DFT results

[r2SCAN meta-GGA] Pd5CuGa6 [Cmmm]: interband ε2 (0.5 eV) = 77, interband ε2 (0.75 eV) = 44, interband ε2 (1 eV) = 29, interband ε2 (1.25 eV) = 23, interband ε2 (1.5 eV) = 14, interband ε2 (2 eV) = 13
[r2SCAN meta-GGA] Ac1 Au2 Pd3 [P6/mmm, #191]: plasma frequency = 4.19 eV, rms Fermi velocity = 6.18 ×10⁵ m/s, resistivity times mean free path = 18.8 ×10⁻¹⁶ Ω m², lowest plasma frequency = 3.24 eV, highest plasma frequency = 5.63 eV, resistivity times mean free path along best axis = 11.5 ×10⁻¹⁶ Ω m²
[r2SCAN meta-GGA] Cs1 In1 O7 P2 [P2_1/c, #14]: density = 4.14 g/cm³
[r2SCAN meta-GGA] Mg3 Y5 [P4/mmm, #123] (remark: metallic, and in good metals electrons carry most of the heat): bulk over shear modulus = 1.62, longitudinal sound speed = 4.61 km/s, transverse sound speed = 2.68 km/s, mean sound speed = 2.98 km/s, Debye temperature = 287 K, minimum lattice thermal conductivity = 0.58 W/(m K)
[r²SCAN+rVV10] C17H14NOP [P-1]: energy above hull = 213 meV/atom, cohesive energy = 5.19 eV/atom, density = 1.37 g/cm³
[r2SCAN meta-GGA] ordered Mg7In0.5Ga0.5 [P4/mmm, #123]: field gradient Vzz (In) = 3.40 ×10²¹ V/m², field gradient's asymmetry (In) = 0.00, quadrupole coupling size (In) = 63.5 MHz, highest NQR line (In) = 10.6 MHz, field gradient Vzz (Ga) = 1.32 ×10²¹ V/m², field gradient's asymmetry (Ga) = 0.00
[r²SCAN+rVV10] Ca3 Pb1 Po4 [Pmmm, #47]: electron density of states mass = 0.61 m_e, effective density of conduction states at 300 K = 1.2e+19 per cm³, distance to the next conduction band = 0.58 eV, hole mass = 0.17 m_e, hole density of states mass = 0.63 m_e, effective density of valence states at 300 K = 1.2e+19 per cm³
[r2SCAN meta-GGA] Cu2 Hg1 Mn1 Se4 [I-42m, #121]: volume = 23.1 Å³ per atom